First-principles data

reaction Rh(acac)(CO)2* → Rh(acac)(CO)* + CO* on Rh(211) precovered with 1.7 acac per nm², 1.78 nm² cell, acac: acetylacetonate; optB88-vdW//rev-vdW-DF2 (remark: the same calculation in rev-vdW-DF2 missed its lab check on clean surfaces' barriers; any barrier to entering the layer is left out); energy of the transition state relative to the gas-phase reactant: -2.71 eV
step H$_2$O* → OH* + H* on p-cymene-precovered Ru(0001) (0.6 p-cymene/nm²), 1.59 nm² cell, cymene: p-cymene; rev-vdW-DF2 (remark: this method missed its lab check on clean surfaces' barriers; any barrier to entering the layer is left out); energy of the transition state relative to the gas-phase reactant: 0.07 eV
reaction TiCpCl3* → TiCl3* + (Cp)* on Al-terminated γ-TiAl(110) precovered with 7.3 CH3 per nm², slab area 1.37 × 10⁻¹⁴ cm² per cell; r2SCAN+rVV10//rev-vdW-DF2 (remark: the same calculation in rev-vdW-DF2 missed its lab check on clean surfaces' barriers; the saddle has no imaginary mode on a rigid slab; the surface itself rearranges; the energy of spin polarization is rev-vdW-DF2's; the program warned about an electronic state; counts from the reactant's rearranged layer; a lower path may have been missed; DFT didn't follow the whole path; the slab's lower magnetic state isn't used); energy of the transition state relative to the gas-phase reactant: 0.86 eV
surface Al(CH$_3$)$_2$Cl splitting into Al(CH$_3$)Cl and CH$_3$, all adsorbed, on Al/Ni-terminated NiAl(110) precovered with 3.2 PF$_3$ per nm², slab area 0.94 × 10⁻¹⁴ cm² per cell; optB88-vdW//rev-vdW-DF2 (remark: the same calculation in rev-vdW-DF2 missed its lab check on clean surfaces' barriers); energy of the transition state relative to the gas-phase reactant: -0.52 eV; energy of the transition state less that on the clean surface, both relative to the gas: 0.40 eV
the reaction Ir(MeCp)(chd)* → Ir(cyclo[CH2CHCHCHCHCH])(MeCp)* + H* on Ir(211) precovered with 7.7 O per nm², 1.82 nm² cell, chd: 1,3-cyclohexadiene; r2SCAN+rVV10//rev-vdW-DF2 (remark: the same calculation in rev-vdW-DF2 missed its lab check on clean surfaces' barriers; the barrier may be far too high, as the path may not begin at the reactant's lowest pose); energy of the transition state relative to the gas-phase reactant: -2.24 eV
reaction NbI$_5$* → NbI$_4$* + I* on Si-terminated NbSi$_2$(10$\bar{1}$2) precovered with 5.2 I per nm², slab area 1.53 × 10⁻¹⁴ cm² per cell; optB88-vdW//rev-vdW-DF2 (remark: the same calculation in rev-vdW-DF2 missed its lab check on clean surfaces' barriers; any barrier to entering the layer is left out; only an estimate, as no saddle converged); energy of the transition state relative to the gas-phase reactant: -1.21 eV
reaction Al(CH3CH(CH2)CH3)3* → Al(CH3CH(CH2)CH3)2* + CH3CH(CH2)CH3* on Al-terminated RuAl(100) precovered with 1.2 dmbd per nm², 1.61 nm² cell, dmbd: 2,3-dimethylbutadiene; optB88-vdW//rev-vdW-DF2 (remark: the same calculation in rev-vdW-DF2 missed its lab check on clean surfaces' barriers; any barrier to entering the layer is left out); energy of the transition state relative to the gas-phase reactant: -0.16 eV
SiH$_3$N(CH$_3$)$_2$* dissociation into SiH$_2$N(CH$_3$)$_2$* and H* on the Si-terminated (112) surface of tetragonal MoSi$_2$ with 14.5 preadsorbed F atoms per nm², slab area 1.24 × 10⁻¹⁴ cm² per cell; optB88-vdW//rev-vdW-DF2 (remark: the same calculation in rev-vdW-DF2 missed its lab check on clean surfaces' barriers; the layer has a lower arrangement that the search missed; the barrier may be too high, as the path starts above the reactants' lowest state; the surface itself rearranges; the layer rearranges into a higher form than its reference, and a lower one may exist; may include a further rebuilding of the surface); energy of the transition state relative to the gas-phase reactant: 0.43 eV; energy of the transition state less that on the clean surface, both relative to the gas: 1.27 eV